Simulation summary

| Formula | Symmetry | Case | Method | Remark | Result |
|---|---|---|---|---|---|
| W_i in amorphous LaAlO3 | - | net charge +4, Fermi energy at midgap, cell average over ground-state sites | DD-PBE0 on r²SCAN geometries | not checked against measurements; a learned potential made the glass | solution energy (against a free W atom) -6.84 eV |
| Mo2C | Pbcn | Ta_Mo, rich limits from the elemental reference phases or the onset of spontaneous vacancy formation, neglecting secondary compound phases | RPBE on r²SCAN geometries | not checked against measurements | solution energy (Mo-rich, Ta from bulk Ta) -0.76 eV; solution energy (C-rich, Ta from bulk Ta) -1.04 eV |
| interstitial Y in a-SiOₓ with stoichiometry parameter x = 1.5 | - | charge state q = 0, lowest-energy site per supercell, averaged over supercells | PBEsol on r²SCAN geometries | not checked against measurements; the glass is a bond-switching model | solution energy (against bulk Y) 0.32 eV; solution energy (against a free Y atom) -4.29 eV |
| V2AlC | P6_3/mmc | Zr_Al | RPBE on r²SCAN geometries | not checked against measurements | solution energy (against bulk Zr and bulk Al) 1.00 eV |
| TiSi | Pnma | Mn_Si, rich limits from the elemental reference phases or the onset of spontaneous vacancy formation, neglecting secondary compound phases | PBEsol on r²SCAN geometries | not checked against measurements | solution energy (Ti-rich, Mn from bulk Mn) 0.41 eV; solution energy (Si-rich, Mn from bulk Mn) 2.12 eV |
| an extra Y atom in amorphous W4N | - | relaxed from the largest voids, mean over sites | RPBE on r²SCAN geometries | not checked against measurements; a learned potential made the glass | solution energy (against bulk Y) 0.67 eV |
| interstitial metal atom, Pt, in a-SiN:H with hydrogen concentration of 20 at.% | - | net charge -1, Fermi energy at midgap, cell average over ground-state sites | DD-PBE0 on r²SCAN geometries | not checked against measurements; the glass is a bond-switching model; the glass settled further in some cells; charge or spin leaves the guest in some cells | solution energy (against a free Pt atom) -3.45 eV |
| RhSi | Pnma | Sb_Rh, rich limits from the elemental reference phases or the onset of spontaneous vacancy formation, neglecting secondary compound phases | RPBE on r²SCAN geometries | not checked against measurements | solution energy (Rh-rich, Sb from bulk Sb) 3.91 eV; solution energy (Si-rich, Sb from bulk Sb) 2.33 eV |
| Mo3Al | Pm-3n | Li_Mo | optB86b-vdW on r²SCAN geometries | not checked against measurements | solution energy (against bulk Li and bulk Mo) 1.75 eV |
| RuTi | Pm-3m | Ni_Ti | RPBE on r²SCAN geometries | not checked against measurements | solution energy (against bulk Ni and bulk Ti) 2.09 eV |
| an extra Ru atom in amorphous W2N | - | relaxed from the largest voids, mean over sites | RPBE on r²SCAN geometries | not checked against measurements; a learned potential made the glass; an estimate, as the glass settled further at some sites | solution energy (against bulk Ru) 0.44 eV |
| Ti2N | P42/mnm | Bi on Ti's site | RPBE on r²SCAN geometries | not checked against measurements | solution energy (against bulk Bi and bulk Ti) 5.27 eV |
| Ru2Al3 | I4/mmm | Pt_Al, lowest of the nonequivalent sites, elemental-reference or zero-vacancy-energy bounds for the rich limits, equilibrium with other compounds disregarded | optB86b-vdW on r²SCAN geometries | not checked against measurements | solution energy (Ru-rich, Pt from bulk Pt) 0.24 eV; solution energy (Al-rich, Pt from bulk Pt) 1.36 eV |
| NbB2 | P6/mmm | Sn_i | DFT (r2SCAN) | not checked against measurements; the ideal crystal is unstable in this method; it pushes an atom of B off its site | solution energy (against bulk Sn) 12.88 eV |
| MoSi2 | I4/mmm | Cr_i | optB86b-vdW on r²SCAN geometries | not checked against measurements; may not be converged with the cell's size | solution energy (against bulk Cr) 5.46 eV |
| WN | Pm-3m | He at a vacancy trap on the N sublattice, He next to 5 N, including the vacancy's formation, He taken from He gas, removed N referred to the pure element | RPBE on rescaled r²SCAN geometries | not checked against measurements; a site further from the vacancy may bind it more | solution energy (without zero-point energy) 4.10 eV; solution energy (with zero-point energy from r2SCAN) 4.22 eV |
| a-SiOₓ (x = 1.75, Si40O70 model) | - | one triplet O2 molecule, most stable location in one simulation box, center-to-nearest-atom distance in undisturbed glass: 3.26 Å, shortest O···O contact: 3.21 Å | r²SCAN+rVV10 | not checked against measurements; the glass is a bond-switching model; the search can miss sites where the gas takes an electron or reacts | solution energy (from the free gas, negative if bound) -0.30 eV; zero-point correction to the solution energy 0.02 eV |
| V2N | P-31m | Au on V's site, rich limits set by the pure elements or spontaneous vacancies, ignoring other compounds | RPBE on r²SCAN geometries | not checked against measurements | solution energy (V-rich, Au from bulk Au) 4.20 eV; solution energy (N-rich, Au from bulk Au) 2.93 eV |
| amorphous phase of Na2Si2O5 | - | one Ar atom, energetically preferred site in one glass model, centered 2.26 Å from the nearest atom of the unperturbed network, closest approach Ar–Na at 2.73 Å | r²SCAN+rVV10 | not checked against measurements; a learned potential made the glass; bonds of the glass change | solution energy (from the free gas, negative if bound) 0.03 eV; zero-point correction to the solution energy 0.02 eV |
| ZrSi2 | Cmcm | Cl at a vacancy trap on the Si sublattice, energetically preferred Si site, 10 Si and 4 Zr around Cl, vacancy creation energy counted, Cl supplied by Cl2 gas, removed Si transferred to its elemental reservoir | r²SCAN+rVV10 on rescaled r²SCAN geometries | not checked against measurements | solution energy (without zero-point energy) 0.96 eV; solution energy (with zero-point energy from r2SCAN) 0.97 eV |
| Ti2CN | I4_1/amd | Sb_i, alloy with ordered site occupancies | optB86b-vdW on r²SCAN geometries | not checked against measurements; it pushes an atom of N off its site | solution energy (against bulk Sb) 11.66 eV |
| single Mo interstitial in amorphous sp² BN | - | net charge +1, Fermi energy at midgap, cell average over ground-state sites | HSE06 on r²SCAN geometries | not checked against measurements; the glass is a bond-switching model; the glass settled further in some cells | solution energy (against a free Mo atom) -3.14 eV |
| Mo | Im-3m | Cd_Mo | optB86b-vdW on r²SCAN geometries | not checked against measurements | solution energy (against bulk Cd) 1.56 eV |
| TiAlN2 | I41/amd | Cl trapped at a vacancy of Ti, Cl next to 6 N and 3 Ti and 1 Al, one Al atom moved from its own site to a site of Ti, including the vacancy's formation, Cl taken from Cl2 gas, removed Ti referred to the pure element | r²SCAN+rVV10 on rescaled r²SCAN geometries | not checked against measurements | solution energy (without zero-point energy) 7.94 eV; solution energy (with zero-point energy from r2SCAN) 7.99 eV |